When an N vacancy with added 2 F near the interface of pseudomorphic Al0.25Ga0.75N on GaN(0001) (1.6 Å into the GaN from its (0001) gallium-face interface with Al0.25Ga0.75N (interface 1)) is calculated with HISS (remark: one site in one model; shallow levels aren't counted), the defect charge q stable over the whole GaN bandgap is 1 e.
When an N dangling bond backed by three Ga, with the N replaced by S, near the Al2SiO5/GaN(0001) interface (1.2 Å into the GaN from its (000-1) nitrogen-face interface with Al2SiO5 (interface 2)) is calculated with HSE06 (remark: one site in one model; shallow levels aren't counted), the defect charge q stable over the whole GaN bandgap is 0.00 e.
We ran HISS on an interfacial N dangling bond backed by three Ga, with H added, in Si3N4 on the polar faces of GaN (1.1 Å into the GaN from its (000-1) nitrogen-face interface with Si3N4 (interface 2)) (remark: one site in one model; shallow levels aren't counted; a lower structure may be missing) and found that its defect charge q stable over the whole GaN bandgap is 0.00 e.